Computed values

single adsorbed In atom on θ-TaN(0001) bearing a full NH layer at the next N positions by transition-state theory on r²SCAN+rVV10 with rev-vdW-DF2's prefactor (remark: this method missed its lab check on barriers; the program warned about an electronic state; the slab's magnetism may be an artefact; an idealized termination; only a scale, as the barrier is under 3 kT) => surface-diffusion hop rate per path, lowest-barrier direction, 400 °C 1.8e+11 s⁻¹
a single Ag adatom on W(110) under 3% of biaxial compression by transition-state theory on RPBE with r²SCAN+rVV10's prefactor (remark: not checked against measurements) => surface-diffusion hop rate per path, lowest-barrier direction, 25 °C 1.6e+09 s⁻¹, surface-diffusion hop rate per path, lowest-barrier direction, 100 °C 5.5e+09 s⁻¹, surface-diffusion hop rate per path, lowest-barrier direction, 250 °C 2.2e+10 s⁻¹
single W adatom on the Cu(111) surface whose outermost layer is one-quarter Ga by transition-state theory on PBEsol with r²SCAN+rVV10's prefactor (remark: not checked against measurements; functionals disagree on its spin; the added element's arrangement is assumed) => surface-diffusion hop rate per path, lowest-barrier direction, 25 °C 9.9e+08 s⁻¹, surface-diffusion hop rate per path, lowest-barrier direction, 100 °C 4.1e+09 s⁻¹, surface-diffusion hop rate per path, lowest-barrier direction, 250 °C 2.1e+10 s⁻¹, surface-diffusion hop rate per path, lowest-barrier direction, 400 °C 5.1e+10 s⁻¹
single Zn adatom on H/Ru(0001) (θ_H = 1 ML in fcc hollows) by transition-state theory on rev-vdW-DF2 with r²SCAN+rVV10's prefactor (remark: the same calculation in r2SCAN+rVV10 missed its lab check on barriers; only a scale, as the barrier is under 3 kT) => surface-diffusion hop rate per path, lowest-barrier direction, 250 °C 8.2e+11 s⁻¹, surface-diffusion hop rate per path, lowest-barrier direction, 400 °C 1.3e+12 s⁻¹
lone Pd ad-atom on Pt(111) by transition-state theory on PBEsol with r²SCAN+rVV10's prefactor (remark: the same calculation in r2SCAN+rVV10 missed its lab check on barriers) => surface-diffusion hop rate per path, lowest-barrier direction, 25 °C 2e+08 s⁻¹, surface-diffusion hop rate per path, lowest-barrier direction, 100 °C 1.3e+09 s⁻¹, surface-diffusion hop rate per path, lowest-barrier direction, 250 °C 1.1e+10 s⁻¹, surface-diffusion hop rate per path, lowest-barrier direction, 400 °C 3.7e+10 s⁻¹
a single O adatom on monolayer 1T-PtSe2 by transition-state theory on PBEsol (remark: the same calculation in r2SCAN+rVV10 missed its lab check on barriers; the prefactor is assumed, and may be tenfold off) => surface-diffusion hop rate per path, lowest-barrier direction, 25 °C 1e-07 s⁻¹, surface-diffusion hop rate per path, lowest-barrier direction, 100 °C 0.0012 s⁻¹, surface-diffusion hop rate per path, lowest-barrier direction, 250 °C 58 s⁻¹, surface-diffusion hop rate per path, lowest-barrier direction, 400 °C 24000 s⁻¹
a single F adatom on bare MgO(100) by transition-state theory on PBEsol with r²SCAN+rVV10's prefactor (remark: the same calculation in r2SCAN+rVV10 missed its lab check on barriers; only a scale, as the barrier is under 3 kT) => surface-diffusion hop rate per path, lowest-barrier direction, 25 °C 1.8e+12 s⁻¹, surface-diffusion hop rate per path, lowest-barrier direction, 100 °C 2.1e+12 s⁻¹, surface-diffusion hop rate per path, lowest-barrier direction, 250 °C 2.5e+12 s⁻¹, surface-diffusion hop rate per path, lowest-barrier direction, 400 °C 2.7e+12 s⁻¹
single Co adatom on the Mo(110) surface whose outermost layer is one-quarter Ge by transition-state theory on RPBE with r²SCAN+rVV10's prefactor (remark: not checked against measurements; the added element's arrangement is assumed) => surface-diffusion hop rate per path, lowest-barrier direction, 25 °C 510 s⁻¹, surface-diffusion hop rate per path, lowest-barrier direction, 100 °C 46000 s⁻¹, surface-diffusion hop rate per path, lowest-barrier direction, 250 °C 7.8e+06 s⁻¹, surface-diffusion hop rate per path, lowest-barrier direction, 400 °C 1.3e+08 s⁻¹
a single Ir adatom on Hf(0001) by transition-state theory on RPBE with PBEsol's prefactor (remark: the same calculation in r2SCAN+rVV10 missed its lab check on barriers; the slab's magnetism may be an artefact) => surface-diffusion hop rate per path, lowest-barrier direction, 25 °C 740000 s⁻¹, surface-diffusion hop rate per path, lowest-barrier direction, 100 °C 1.5e+07 s⁻¹, surface-diffusion hop rate per path, lowest-barrier direction, 250 °C 4.8e+08 s⁻¹, surface-diffusion hop rate per path, lowest-barrier direction, 400 °C 3.2e+09 s⁻¹
a single Mn adatom on monolayer MoSe2 by transition-state theory on PBEsol with r²SCAN+rVV10's prefactor (remark: the same calculation in r2SCAN+rVV10 missed its lab check on barriers; a closer site of lower spin may have been missed) => surface-diffusion hop rate per path, lowest-barrier direction, 25 °C 1.1e+07 s⁻¹, surface-diffusion hop rate per path, lowest-barrier direction, 100 °C 1.4e+08 s⁻¹, surface-diffusion hop rate per path, lowest-barrier direction, 250 °C 2.7e+09 s⁻¹, surface-diffusion hop rate per path, lowest-barrier direction, 400 °C 1.4e+10 s⁻¹
a single Fe adatom on Au(100) by transition-state theory on RPBE with r²SCAN+rVV10's prefactor (remark: the same calculation in r2SCAN+rVV10 missed its lab check on barriers) => surface-diffusion hop rate per path, lowest-barrier direction, 25 °C 0.00010 s⁻¹, surface-diffusion hop rate per path, lowest-barrier direction, 100 °C 0.24 s⁻¹, surface-diffusion hop rate per path, lowest-barrier direction, 250 °C 1600 s⁻¹, surface-diffusion hop rate per path, lowest-barrier direction, 400 °C 220000 s⁻¹
lone Al ad-atom on Fe(100) by transition-state theory on RPBE (remark: the same calculation in r2SCAN+rVV10 missed its lab check on barriers) => surface-diffusion hop rate per path, lowest-barrier direction, 25 °C 4.9 s⁻¹, surface-diffusion hop rate per path, lowest-barrier direction, 100 °C 1300 s⁻¹, surface-diffusion hop rate per path, lowest-barrier direction, 250 °C 750000 s⁻¹, surface-diffusion hop rate per path, lowest-barrier direction, 400 °C 2.5e+07 s⁻¹
isolated F atom adsorbed on the basal plane of single-layer 1T-SnS2 by transition-state theory on r²SCAN+rVV10 (remark: this method missed its lab check on barriers; the prefactor is assumed, and may be tenfold off) => surface-diffusion hop rate per path, lowest-barrier direction, 25 °C 36000 s⁻¹, surface-diffusion hop rate per path, lowest-barrier direction, 100 °C 2.1e+06 s⁻¹, surface-diffusion hop rate per path, lowest-barrier direction, 250 °C 2.2e+08 s⁻¹, surface-diffusion hop rate per path, lowest-barrier direction, 400 °C 3.2e+09 s⁻¹
single Co adatom on 1 ML pseudomorphic Ir/Rh(111) by transition-state theory on PBEsol (remark: not checked against measurements; the added element's arrangement is assumed) => surface-diffusion hop rate per path, lowest-barrier direction, 25 °C 1.4e+08 s⁻¹, surface-diffusion hop rate per path, lowest-barrier direction, 100 °C 1.1e+09 s⁻¹, surface-diffusion hop rate per path, lowest-barrier direction, 250 °C 1.1e+10 s⁻¹, surface-diffusion hop rate per path, lowest-barrier direction, 400 °C 4e+10 s⁻¹
a single Pt adatom on bare TaC(100) by transition-state theory on RPBE with r²SCAN+rVV10's prefactor (remark: the same calculation in r2SCAN+rVV10 missed its lab check on barriers) => surface-diffusion hop rate per path, lowest-barrier direction, 25 °C 4.5e+06 s⁻¹, surface-diffusion hop rate per path, lowest-barrier direction, 100 °C 5.4e+07 s⁻¹, surface-diffusion hop rate per path, lowest-barrier direction, 250 °C 9.3e+08 s⁻¹, surface-diffusion hop rate per path, lowest-barrier direction, 400 °C 4.5e+09 s⁻¹
lone Os ad-atom on Al(111) by transition-state theory on RPBE (remark: the same calculation in r2SCAN+rVV10 missed its lab check on barriers; it's partly embedded in the top layer; the prefactor is assumed, and may be tenfold off) => surface-diffusion hop rate per path, lowest-barrier direction, 25 °C 14000 s⁻¹, surface-diffusion hop rate per path, lowest-barrier direction, 100 °C 950000 s⁻¹, surface-diffusion hop rate per path, lowest-barrier direction, 250 °C 1.3e+08 s⁻¹, surface-diffusion hop rate per path, lowest-barrier direction, 400 °C 2.1e+09 s⁻¹